Computed values

Calculations on Zn3Ge2 (P4/mbm) with rSCAN yield a density of states within about 0.2 eV of the Fermi energy of 0.357 states/eV per atom.